| crystal | space group | system | functional | remark | result |
|---|---|---|---|---|---|
| corundum (aluminum oxide) | - | Zr dopant on an Al site | DD-RSH-CAM | this method missed its lab check on levels | zero phonon line (hole capture at charge 0) 7.33 eV; relaxation energy (hole capture at charge 0) 1.21 eV; mean phonon energy (hole capture at charge 0) 94 meV; lower bound on the Huang Rhys factor (hole capture at charge 0) 12.8; classical barrier to nonradiative capture (hole capture at charge 0) 7.78 eV; emission peak if radiative (hole capture at charge 0) 6.12 eV |
| corundum-type gallium(III) oxide | - | Zn dopant on a Ga site | HSE06 | a charge may not be stable; not checked against measurements | zero phonon line (electron capture at charge 0) 3.91 eV; relaxation energy (electron capture at charge 0) 0.73 eV; mean phonon energy (electron capture at charge 0) 63 meV; lower bound on the Huang Rhys factor (electron capture at charge 0) 11.5; classical barrier to nonradiative capture (electron capture at charge 0) 3.49 eV; emission peak if radiative (electron capture at charge 0) 3.19 eV |
| InAl7N8 | Cm, no. 8 | Cl in an interstitial position, chemically ordered alloy | DD-RSH-CAM | a lower state may be missing; not converged with the cell's size; a charge may not be stable; this method missed its lab check on levels | zero phonon line (hole capture at charge -1) 3.72 eV; relaxation energy (hole capture at charge -1) 0.99 eV; mean phonon energy (hole capture at charge -1) 68 meV; lower bound on the Huang Rhys factor (hole capture at charge -1) 14.5; classical barrier to nonradiative capture (hole capture at charge -1) 1.88 eV; emission peak if radiative (hole capture at charge -1) 2.73 eV |
| h-BN | P63/mmc | Cr on B's site | r2SCAN+rVV10 with HSE06 band edges | this method missed its lab check on levels | zero phonon line (electron capture at charge +1) 3.30 eV; relaxation energy (electron capture at charge +1) 0.54 eV; mean phonon energy (electron capture at charge +1) 113 meV; lower bound on the Huang Rhys factor (electron capture at charge +1) 4.8; classical barrier to nonradiative capture (electron capture at charge +1) 3.49 eV; emission width at 300 K (electron capture at charge +1) 0.59 eV |
| α-quartz germania | - | W dopant on a Ge site | DD-RSH-CAM | - | zero phonon line (hole capture at charge +1) 4.68 eV; relaxation energy (hole capture at charge +1) 1.58 eV; mean phonon energy (hole capture at charge +1) 86 meV; lower bound on the Huang Rhys factor (hole capture at charge +1) 18.2; classical barrier to nonradiative capture (hole capture at charge +1) 1.52 eV; emission peak if radiative (hole capture at charge +1) 3.10 eV |
| ZrO2 (zirconium dioxide) | Pca2_1, no. 29 | Mn in an interstitial position | HSE06 | a lower state may be missing; this method missed its lab check on levels | zero phonon line (electron capture at charge +3) 2.97 eV; relaxation energy (electron capture at charge +3) 1.54 eV; mean phonon energy (electron capture at charge +3) 75 meV; lower bound on the Huang Rhys factor (electron capture at charge +3) 20.4; classical barrier to nonradiative capture (electron capture at charge +3) 0.33 eV; emission peak if radiative (electron capture at charge +3) 1.43 eV |
| zinc-blende gallium(III) arsenide | - | Ba dopant on a Ga site | r2SCAN with HSE06 band edges | this method missed its lab check on levels | zero phonon line (electron capture at charge 0) 0.71 eV; relaxation energy (electron capture at charge 0) 0.35 eV; mean phonon energy (electron capture at charge 0) 19 meV; classical barrier to nonradiative capture (electron capture at charge 0) 0.10 eV; emission width at 300 K (electron capture at charge 0) 0.32 eV |
| cubic aluminum antimonide | - | Ni in an interstitial position | HSE06 | a lower state may be missing; this method missed its lab check on levels | zero phonon line (electron capture at charge +1) 1.26 eV; relaxation energy (electron capture at charge +1) 0.20 eV; mean phonon energy (electron capture at charge +1) 33 meV; lower bound on the Huang Rhys factor (electron capture at charge +1) 6.0; classical barrier to nonradiative capture (electron capture at charge +1) 1.39 eV; emission peak if radiative (electron capture at charge +1) 1.06 eV |
| α-gallium(III) nitride | - | Ni in an interstitial position | HSE06 | a lower state may be missing; this method missed its lab check on levels | zero phonon line (electron capture at charge +2) 1.94 eV; relaxation energy (electron capture at charge +2) 0.82 eV; mean phonon energy (electron capture at charge +2) 62 meV; classical barrier to nonradiative capture (electron capture at charge +2) 0.38 eV; emission peak if radiative (electron capture at charge +2) 1.12 eV; emission width at 300 K (electron capture at charge +2) 0.58 eV |
| 4H-SiC | P63mc | La on C's site, on the 2b site with 4 Si neighbours at a mean 1.88 Å | DD-RSH-CAM | this method missed its lab check on levels | zero phonon line (hole capture at charge -1) 2.36 eV; relaxation energy (hole capture at charge -1) 0.25 eV; mean phonon energy (hole capture at charge -1) 80 meV; lower bound on the Huang Rhys factor (hole capture at charge -1) 3.1; classical barrier to nonradiative capture (hole capture at charge -1) 4.44 eV; emission peak if radiative (hole capture at charge -1) 2.11 eV |
| cubic diamond (carbon) | - | Fe in an interstitial position | DD-RSH-CAM | a lower state may be missing; this method missed its lab check on levels | zero phonon line (electron capture at charge +1) 4.01 eV; relaxation energy (electron capture at charge +1) 0.13 eV; mean phonon energy (electron capture at charge +1) 83 meV; lower bound on the Huang Rhys factor (electron capture at charge +1) 1.6; classical barrier to nonradiative capture (electron capture at charge +1) 29.26 eV; emission peak if radiative (electron capture at charge +1) 3.88 eV |
| zinc-blende InP | F-43m | Pt on In's site | HSE06 | - | zero phonon line (hole capture at charge -1) 0.79 eV; relaxation energy (hole capture at charge -1) 0.18 eV; mean phonon energy (hole capture at charge -1) 22 meV; lower bound on the Huang Rhys factor (hole capture at charge -1) 8.0; classical barrier to nonradiative capture (hole capture at charge -1) 0.52 eV; emission peak if radiative (hole capture at charge -1) 0.61 eV |
| FeSi-type ruthenium monosilicide | P2_13, no. 198 | Fe in an interstitial position | r2SCAN with HSE06 band edges | an unsure finite-size correction; a lower state may be missing; a charge may not be stable; this method missed its lab check on levels | zero phonon line (electron capture at charge +1) 0.39 eV; relaxation energy (electron capture at charge +1) 0.06 eV; emission width at 300 K (electron capture at charge +1) 0.14 eV |
| zinc-blende GeSi | - | Er dopant on a Ge site | r2SCAN with HSE06 band edges | not converged with the cell's size; a charge may not be stable; this method missed its lab check on levels | zero phonon line (electron capture at charge 0) 0.76 eV; relaxation energy (electron capture at charge 0) 0.20 eV; mean phonon energy (electron capture at charge 0) 22 meV; lower bound on the Huang Rhys factor (electron capture at charge 0) 9.3; classical barrier to nonradiative capture (electron capture at charge 0) 0.39 eV; emission width at 300 K (electron capture at charge 0) 0.25 eV |
| 2H-WSe2 | P63/mmc | Ge on W's site | r2SCAN+rVV10 with HSE06 band edges | - | zero phonon line (hole capture at charge -2) 0.92 eV; relaxation energy (hole capture at charge -2) 0.11 eV; mean phonon energy (hole capture at charge -2) 11 meV; lower bound on the Huang Rhys factor (hole capture at charge -2) 9.7; classical barrier to nonradiative capture (hole capture at charge -2) 1.54 eV; emission width at 300 K (hole capture at charge -2) 0.18 eV |
| cubic scandia | - | La dopant on a Sc site, at the 8a Wyckoff position with 6 O nearest neighbours, average distance 2.12 Å | r2SCAN with HSE06 band edges + a polaron self-interaction correction | - | zero phonon line (electron capture at charge +1) 5.02 eV; relaxation energy (electron capture at charge +1) 1.21 eV; mean phonon energy (electron capture at charge +1) 62 meV; lower bound on the Huang Rhys factor (electron capture at charge +1) 19.6; classical barrier to nonradiative capture (electron capture at charge +1) 2.98 eV; emission width at 300 K (electron capture at charge +1) 0.71 eV |
| cubic Y2O3 | Ia-3 | vanadium (V, which isn't a vacancy) on Y's site, on the 24d site with 6 O neighbours at a mean 2.28 Å | HSE06 | this method missed its lab check on levels | zero phonon line (electron capture at charge +1) 3.00 eV; relaxation energy (electron capture at charge +1) 1.39 eV; mean phonon energy (electron capture at charge +1) 71 meV; lower bound on the Huang Rhys factor (electron capture at charge +1) 19.6; classical barrier to nonradiative capture (electron capture at charge +1) 0.47 eV; emission peak if radiative (electron capture at charge +1) 1.61 eV |
| zinc-blende cadmium sulphide | - | As dopant on a S site | DD-RSH-CAM | this method missed its lab check on levels | zero phonon line (electron capture at charge 0) 1.30 eV; relaxation energy (electron capture at charge 0) 0.50 eV; mean phonon energy (electron capture at charge 0) 23 meV; lower bound on the Huang Rhys factor (electron capture at charge 0) 22.1; classical barrier to nonradiative capture (electron capture at charge 0) 0.32 eV; emission peak if radiative (electron capture at charge 0) 0.80 eV |
| beta-silicon nitride | P6_3/m, no. 176 | Zn dopant on a Si site | HSE06 | - | zero phonon line (electron capture at charge -1) 4.28 eV; relaxation energy (electron capture at charge -1) 0.84 eV; mean phonon energy (electron capture at charge -1) 93 meV; lower bound on the Huang Rhys factor (electron capture at charge -1) 9.0; classical barrier to nonradiative capture (electron capture at charge -1) 3.51 eV; emission peak if radiative (electron capture at charge -1) 3.44 eV |
| hexagonal La2O3 | P-3m1 | Ce on La's site | HSE06 | not checked against measurements | zero phonon line (hole capture at charge 0) 2.76 eV; relaxation energy (hole capture at charge 0) 1.30 eV; mean phonon energy (hole capture at charge 0) 55 meV; lower bound on the Huang Rhys factor (hole capture at charge 0) 23.5; classical barrier to nonradiative capture (hole capture at charge 0) 0.41 eV; emission peak if radiative (hole capture at charge 0) 1.46 eV |
| rhombohedral LaAlO3 | R-3c | interstitial Ti | r2SCAN with HSE06 band edges | a lower state may be missing | zero phonon line (hole capture at charge +2) 3.07 eV; relaxation energy (hole capture at charge +2) 0.89 eV; mean phonon energy (hole capture at charge +2) 51 meV; classical barrier to nonradiative capture (hole capture at charge +2) 1.34 eV; emission width at 300 K (hole capture at charge +2) 0.58 eV |
| diamond-cubic germanium | - | S on a lattice site | r2SCAN with HSE06 band edges | an unsure finite-size correction; this method missed its lab check on levels | zero phonon line (hole capture at charge 0) 0.45 eV; relaxation energy (hole capture at charge 0) 0.12 eV; mean phonon energy (hole capture at charge 0) 23 meV; lower bound on the Huang Rhys factor (hole capture at charge 0) 5.1; classical barrier to nonradiative capture (hole capture at charge 0) 0.24 eV; emission width at 300 K (hole capture at charge 0) 0.19 eV |
| MgO (magnesia) | Fm-3m, no. 225 | Bi dopant on a Mg site | r2SCAN with HSE06 band edges | an unsure finite-size correction | zero phonon line (electron capture at charge +2) 4.85 eV; relaxation energy (electron capture at charge +2) 1.08 eV; mean phonon energy (electron capture at charge +2) 88 meV; lower bound on the Huang Rhys factor (electron capture at charge +2) 12.2; classical barrier to nonradiative capture (electron capture at charge +2) 3.30 eV; emission width at 300 K (electron capture at charge +2) 0.75 eV |
| cubic BAs | F-43m | interstitial Fe | DD-RSH-CAM | a lower state may be missing; this method missed its lab check on levels | zero phonon line (hole capture at charge 0) 1.19 eV; relaxation energy (hole capture at charge 0) 0.08 eV; emission peak if radiative (hole capture at charge 0) 1.11 eV; emission width at 300 K (hole capture at charge 0) 0.15 eV |
| cuprite (copper(I) oxide) | - | Mo dopant on a Cu site | r2SCAN with HSE06 band edges | - | zero phonon line (hole capture at charge 0) 1.03 eV; relaxation energy (hole capture at charge 0) 0.27 eV; mean phonon energy (hole capture at charge 0) 17 meV; lower bound on the Huang Rhys factor (hole capture at charge 0) 15.9; classical barrier to nonradiative capture (hole capture at charge 0) 0.54 eV; emission width at 300 K (hole capture at charge 0) 0.28 eV |
| cubic boron phosphide | - | La dopant on a B site | r2SCAN with HSE06 band edges | not converged with the cell's size | zero phonon line (electron capture at charge +1) 1.31 eV |
| In4AsP3 | P-43m, no. 215 | Al in an interstitial position, chemically ordered alloy | DD-RSH-CAM | a lower state may be missing; this method missed its lab check on levels | zero phonon line (hole capture at charge +2) 0.71 eV |
| ZnInGaO4 (indium gallium zinc oxide) | R3m, no. 160 | Ag dopant on a Ga site | DD-RSH-CAM | - | zero phonon line (hole capture at charge -1) 2.42 eV; relaxation energy (hole capture at charge -1) 0.97 eV; mean phonon energy (hole capture at charge -1) 63 meV; lower bound on the Huang Rhys factor (hole capture at charge -1) 15.4; classical barrier to nonradiative capture (hole capture at charge -1) 0.54 eV; emission peak if radiative (hole capture at charge -1) 1.45 eV |
| HfZrO4 (HZO) | Cmmm, no. 65 | F dopant on an O site, Wyckoff site 4g with 1 Hf and 2 Zr neighbors at an average distance of 2.10 Å | r2SCAN with HSE06 band edges + a polaron self-interaction correction | this method missed its lab check on levels | zero phonon line (hole capture at charge 0) 4.67 eV; relaxation energy (hole capture at charge 0) 0.91 eV; mean phonon energy (hole capture at charge 0) 78 meV; lower bound on the Huang Rhys factor (hole capture at charge 0) 11.6; classical barrier to nonradiative capture (hole capture at charge 0) 3.90 eV; emission width at 300 K (hole capture at charge 0) 0.66 eV |
| CuAu-ordered GaAlAs2 | P-4m2, no. 115 | Si in an interstitial position, chemically ordered alloy | r2SCAN with HSE06 band edges | a lower state may be missing | zero phonon line (hole capture at charge +1) 1.05 eV; relaxation energy (hole capture at charge +1) 0.95 eV; mean phonon energy (hole capture at charge +1) 12 meV; lower bound on the Huang Rhys factor (hole capture at charge +1) 76.0; classical barrier to nonradiative capture (hole capture at charge +1) 0.00 eV |
| monoclinic As2Se3 | P21/c | interstitial Ta | r2SCAN+rVV10 with HSE06 band edges | a lower state may be missing | zero phonon line (hole capture at charge -1) 1.08 eV; relaxation energy (hole capture at charge -1) 0.27 eV; emission width at 300 K (hole capture at charge -1) 0.28 eV |
| wurtzite aluminum nitride | - | Mg dopant on an Al site | HSE06 | not checked against measurements | zero phonon line (electron capture at charge 0) 4.92 eV; relaxation energy (electron capture at charge 0) 0.70 eV; mean phonon energy (electron capture at charge 0) 76 meV; lower bound on the Huang Rhys factor (electron capture at charge 0) 9.2; classical barrier to nonradiative capture (electron capture at charge 0) 6.42 eV; emission peak if radiative (electron capture at charge 0) 4.23 eV |